Calculated properties

K2PdO2 (space group Cmc21) | MACE-MPA-0 (machine-learned potential) | Hill-averaged shear modulus G$_{H}$ 14.60 GPa | Hill Young's modulus E$_{H}$ 39.16 GPa | Poisson's ratio (Hill) 0.341 | longitudinal wave velocity of the polycrystalline aggregate 3.842 km s⁻¹ | speed of sound (shear waves, polycrystal) 1.887 km s⁻¹ | Debye temperature Θ$_{D}$ from the average sound velocity 242.8 K
C$_{16}$H$_{8}$N$_{2}$ (space group P$\bar{1}$, #2) | DD-PBE0 | theoretical min. direct gap 3.250 eV